Simulation summary

ωB97M-V//ωB97X-D3(BJ) predicts that the unimolecular decomposition of ZrCl3Br(g) to ZrCl2Br(g) and Cl(g) (remark: not checked against measurements) has a BDE at 0 K of 4.84 eV. LAK on r2SCAN geometries gives a Zn atom (bonded to 3 O; to 4 O without the defect; 1.71 Å from the defect) at an O vacancy (charge 0; the missing O was bonded to 1 In and 2 Zn; nearest metals In at 1.7 Å, Zn at 1.7 Å, Zn at 2.9 Å, Ga at 3.1 Å and Ga at 3.3 Å) in amorphous InGaZnO4 of low density (5.24 g/cm³) (remark: such values missed their lab check; a learned potential made the glass) an electric quadrupole interaction constant C_Q(⁶⁷Zn) of 19.5 MHz. r2SCAN+rVV10 gives P42/nmc-phase HfO2 with 25% Zr on the cation sublattice, dopants filling neighbouring cation planes one by one, the planes normal to the c axis of the polar phase (supercell of Hf24Zr8O64, σ_ij = 0 for all components) an average effective coordination number of Zr of 6.8, a mean bond length of zirconium atoms of 2.158 Å, an average effective coordination number of Hf of 6.6, a mean bond length of hafnium atoms of 2.139 Å, an average effective coordination number of O of 3.3 and a mean bond length of oxygen atoms of 2.144 Å. RPBE on rescaled r2SCAN geometries gives C migration by the interstitial mechanism in TaN in P-6m2 (at rest C takes a site of N and pushes that atom out) (remark: not checked against measurements; a lower path may have been missed) an activation barrier for 3D migration neglecting zero-point vibrational energy of 2.96 eV and a ZPE-corrected 3D migration barrier (ZPE from r2SCAN) of 2.93 eV. r2SCAN+rVV10 + transition-state theory with a kT/h prefactor gives an O vacancy near the interface of SiO2 on the polar faces of 4H-SiC (3.1 Å into the amorphous SiO2 from interface 1, the Si face, (0001), of 4H-SiC against SiO2, total charge 0, reaction: Si-Si + H2O → Si-OH + H-Si) (remark: one path at one site in one model; a route with other bond changes is lower; more than one step, with one saddle converged; not checked against measurements) a base-10 logarithm of the zero-point-corrected forward rate in s⁻¹ at 125 °C of -23.3, a base-10 logarithm of the zero-point-corrected forward rate in s⁻¹ at 400 °C of -8.3, a zero-point-corrected log10 of the reverse reaction rate in s⁻¹ at 125 °C of -35.2 and a zero-point-corrected log10 of the reverse reaction rate in s⁻¹ at 400 °C of -15.3. PBE0-D3(BJ)/SMD//B3LYP-D4 predicts that Si-O bond breaking by acid hydrolysis (H3O⁺, aqueous) in the SiF3-OSi(OH)3 cluster model of SiO2 (3 extra explicit H2O, [etchant] = 1 M, associative alternative to the lowest pathway found) (remark: this method missed its lab check; probably too high, as the hydronium must stay beside the bond) has a Gibbs free energy barrier at 25 °C (largest rise from the reactants or any preceding minimum) of 76.6 kJ/mol. r²SCAN predicts that an adsorbed Si atom on the mixed Si–Ti termination of C49-type TiSi2(001) (unreconstructed surface) (remark: not checked against measurements; this ideal face wouldn't be stable in equilibrium) has a hop-rate prefactor across [100] (Vineyard, harmonic approximation) of 88 THz and an absolute value of the imaginary vibrational frequency at the transition state, across [100] of 2.5 THz. r2SCAN+rVV10 gives the reaction TiCl4 → TiCl3* + Cl* (dissociative adsorption) on clean Rh(111) (0.99 nm² simulation cell) (remark: not checked against measurements; r2SCAN+rVV10's magnetism here may be an artefact) an adsorption energy prior to reaction, negative for binding of -2.97 eV and an overall reaction energy, from the separated reactants to the product of -3.00 eV. rev-vdW-DF2 gives the band of the Ge-H stretch of GeH bonded to three Ge (2 modes per cell) at the reacting site after the step PH3(g) → PH2* + H* (at two bonded surface atoms (bare Ge and bare Ge)) on otherwise H-terminated Ge(110) (slab model with a cell area of 1.4 nm²) (remark: not checked against measurements; the product may have lower forms) an I_IR per cell (E ⊥ surface) of 22 km/mol. r2SCAN+rVV10//rev-vdW-DF2 gives the reaction SiFI* → SiI* + F* on Si-terminated IrSi(011) (axes b < a < c) (remark: the same calculation in rev-vdW-DF2 missed its lab check) an E_a from the adsorbed reactant of 0.59 eV. r2SCAN+rVV10 gives the band of the bend of CH bonded to two C and Hf (mixed with the C-C stretch of CH bonded to two C and Hf; the 3rd highest in wavenumber of 6 such; 2 modes per cell) at the reacting site after the step O-Hf(C5H5)(NMe2)2* → O-HfH(C5H5)(NMe2)* + MeN=CH2 (earlier: HfCp(NMe2)3 binds at O-H and loses NMe2 as HNMe2) on (101) surface of α-cristobalite SiO2 with 4.9 Q³ silanols/nm² (slab model with a cell area of 1.6 nm²) (remark: the product may have lower forms) a weight of the assigned motion in the band of 75 %. HSE06 ΔSCF on r2SCAN+rVV10 geometries gives an O atom (bonded to H and C, and to Hf of the surface; donating an H bond to F) of intact adsorbed EtOH on fluorinated m-HfO2(-111) at a coverage of 18.3 F atoms nm⁻² (at a coverage of 0.76/nm²) (remark: its lab check passed, but had no case like this; the surface is metastable, as it has a lower form; a bond of the surface opens) an O 1s BE (vs. E_vac of the adsorbate-free surface, one-point calibration to experiment) of 539.83 eV and an O 1s relative binding energy (substrate line set to zero) of 1.88 eV. ωB97M-V//PBE0-D3(BJ) gives the gas-phase reaction Li(dmp) → Li + dmp (dmp: 3-dimethylaminopropyl) (remark: not checked against measurements) a bond strength as the dissociation enthalpy at T = 298 K of 247.4 kJ/mol, a Gibbs free energy of reaction at 298 K and 1 bar of 206 kJ/mol, a Gibbs free energy of reaction at 500 K and 1 bar of 178 kJ/mol and a Gibbs free energy of reaction at 700 K and 1 bar of 150 kJ/mol. rev-vdW-DF2 gives TiBr4 on θ = 0.25 ML O (hcp hollows, 2×2) on Ru(0001) (molecular adsorption, coverage 0.99 nm⁻²) (remark: not checked against measurements; partly dissociated, with a bond stretched by over 18%; at best metastable, as a reacted form is lower in r2SCAN+rVV10; a bond of the surface opens) an E_slab+ads − E_slab − E_ads,free of -3.02 eV. HSE gives a vacant calcium site complexed with interstitial hydrogen in alpha-CaF2 (lowest-energy configuration for each charge state) (remark: the supercell may bias an open shell's anisotropy; not checked against measurements) a (0/-1) charge transition level above the VBM at -1.5% hydrostatic volume change of 1.509 eV, a (0/-1) charge transition level above the VBM at +1.5% hydrostatic volume change of 1.438 eV, a charge transition level ε(0/-1) relative to the VBM at -2% biaxial strain in the (001) plane, most favorable defect orientation of 1.542 eV, a charge transition level ε(0/-1) relative to the VBM at +2% biaxial strain in the (001) plane, most favorable defect orientation of 1.390 eV, an ε(0/-1) − E_VBM for the lowest-energy orientation under [110] uniaxial stress at -1% strain of 1.483 eV and an ε(0/-1) − E_VBM for the lowest-energy orientation under [110] uniaxial stress at +1% strain of 1.460 eV. transition-state theory on PBEsol with r2SCAN+rVV10's prefactor predicts that a single W adatom on a single pseudomorphic layer of Ag on Mo(110) (remark: not checked against measurements; the clean slab's structure differs between functionals; the added element's arrangement is assumed) has an adatom hop rate per path along the easy diffusion direction at 25 °C of 390000 s⁻¹, an adatom hop rate per path along the easy diffusion direction at 100 °C of 8.5e+06 s⁻¹, an adatom hop rate per path along the easy diffusion direction at 250 °C of 2.8e+08 s⁻¹ and an adatom hop rate per path along the easy diffusion direction at 400 °C of 2e+09 s⁻¹.